First-principles data

RPBE-D3//r2SCAN+rVV10 gives InMe3 adsorbed on hydroxylated wurtzite ZnO(0001), with 5.6 bridging OH per nm² (associative (non-dissociative) adsorption at 0.92 nm⁻²) (remark: not checked against measurements; the slab has an unscreened polarization field; at best metastable, as a reacted form is lower in r2SCAN+rVV10; a bond of the surface opens) an adsorption energy E_ads (negative = exothermic) of -1.50 eV.
r2SCAN+rVV10 gives a surface O atom (bonded to 2 Ga, and to Zn of the adsorbate; 1.2 Å below the adsorbate-free surface's top heavy atom) beside the adsorbed product of the step O-ZnEt* + H2O → O-Zn(OH)* + C2H6 (earlier: ZnEt2 binds at O-H and loses Et as C2H6) on OH-terminated amorphous InGaZnO4 (6.9 OH nm⁻²) (at a coverage of 0.86/nm²) (remark: one small patch, and a learned potential made the glass; the surface is metastable, as it has a lower form; the product may have lower forms) a smallest bonded O–Ga distance of 1.81 angstrom, a longest O-Ga bond distance of 1.82 angstrom and an oxygen–zinc bond distance to the adsorbate of 2.03 angstrom.
DFT-r2SCAN predicts that interstitial Al in OsAl (Pm-3m) (remark: this method missed its lab check on diffusion in compounds; a lower path may exist; uses lower magnetic states in which it wasn't relaxed) has a migration barrier of 0.33 eV and an Ea of diffusion including the defect formation energy, stoichiometric compound at 300 °C of 6.22 eV.
RPBE//r2SCAN+rVV10 gives the etch step Cl2(g) → Cl (held as an anion, near the surface but with no covalent bond to it) + Cl (on the site's own Si and its neighbour Si), with the surface's Si-Si (the named bond) parted (the first reaction of Cl2 near the Si-Si dimer bond of (*Ge)2(*SiCl)SiCl; Ge in place of two of the site's Si neighbours) on Si(100)(2×1)-Cl, one Cl atop each dimer atom (surface unit cell of 1.18 nm²) (remark: r2SCAN+rVV10 missed its lab check on barriers; another bond may react more easily) an activation energy from the adsorbed state of 1.16 eV, a transition-state energy vs. reactants at infinite separation of 1.27 eV, an activation energy of the reverse reaction of 0.44 eV and a highest overall barrier between any state and a later state on the energy profile of 1.27 eV.
transition-state theory on optB88-vdW//r2SCAN+rVV10 predicts that MoO2Cl2 adsorbed on a full inhibitor layer of acetylacetone (enol) (bound by Hacac → C5H7O2* + H*; 2.6 per nm²), less one molecule per cell, on bare C54-TiSi2(001) slab (1.57 nm² supercell, gas pressure 10 Pa) (remark: not checked against measurements; the slab has a lower form; with estimated vibrations) has a log10 θ_mol,eq (fractional, non-reactive) at 400 °C of 0.0.
r2SCAN+rVV10 gives the reaction C (second layer) + Ge (top layer) → C (top layer) + Ge (second layer) (direct exchange between the top two layers; the two bonded atoms swap places directly, with no adatom or vacancy to help) on Cl-covered Ge(001)-2×1 (2.56 nm² cell) (remark: not checked against measurements) an activation energy Ea of 2.57 eV and an activation energy of the reverse reaction of 1.95 eV.
r2SCAN+rVV10 predicts that the β-Si3N4(0001) surface bearing 6.0 NH2 and 6.0 NH per nm², with adsorbed BCl3 (associative (non-dissociative) adsorption at 0.67 nm⁻²) has a net QTAIM charge of the adsorbate of -0.08 e and an adsorption-induced change in vacuum level, ΔE_vac of 1.29 eV.
HSE06 (partly with r2SCAN force constants) + T-matrix and Boltzmann transport predicts that Ge_{C} in beta-SiC (q = +2, S = 2/2, without phonon–carrier scattering, n_def = 1×10²⁰ cm⁻³) (remark: the same calculation in r2SCAN missed its lab check on dopants that give free carriers; the defect's scattering is probably a little low; leaves out scattering by the defect's spin or reorientation; rough, as its electronic state depends on the k-points) has a mean inverse phonon lifetime at 2 THz from defect-induced force-constant changes alone of 0.33 ns⁻¹, a mean inverse phonon lifetime at 3 THz from defect-induced force-constant changes alone of 1.9 ns⁻¹, a mean inverse phonon lifetime at 4 THz from defect-induced force-constant changes alone of 7.5 ns⁻¹, a mean inverse phonon lifetime at 6 THz from defect-induced force-constant changes alone of 83 ns⁻¹, a mean inverse phonon lifetime at 8 THz from defect-induced force-constant changes alone of 250 ns⁻¹ and a mean inverse phonon lifetime at 12 THz from defect-induced force-constant changes alone of 110 ns⁻¹.
RPBE//r2SCAN+rVV10 gives the reaction Pb (adatom) + Ge (top layer) → Pb (top layer) + Ge (adatom) (an adatom's exchange into the top layer) on clean Ge-terminated Si(001)-(2×1) (surface cell area 2.36 nm²) (remark: not checked against measurements; a spin crossing wasn't calculated; a structure isn't fully relaxed; its electronic state is in doubt) an activation energy Ea of 1.28 eV and an activation energy of the reverse reaction of 0.52 eV.
rev-vdW-DF2//r2SCAN+rVV10 gives the reaction Al(NMe2)3* → Al vacancy + Al(NMe2)3(g) at a top Al atom (originally bonded to 5 F) on 5-fold site of α-AlF3(01-12) (surface unit cell of 1.92 nm²) (remark: not checked against measurements; a state may be metastable) an energy cost of releasing the etch product from the surface into the gas phase of 3.75 eV.
PBE0-D3(BJ)//ωB97X-D3(BJ) predicts that the SnCl2(OAc) + Cl channel of gas-phase SnCl3(OAc) dissociation (remark: not checked against measurements) has a dissociation energy at 0 K of 3.44 eV.
B2GP-PLYP-D3(BJ)//ωB97X-D3(BJ) predicts that gaseous ZrI2 (name: zirconium diiodide) (remark: not checked against measurements; a ground state's spin is unsure; probably a little low, as the bonds to iodine come out too short) has a negative-ion vertical detachment energy of 1.57 eV.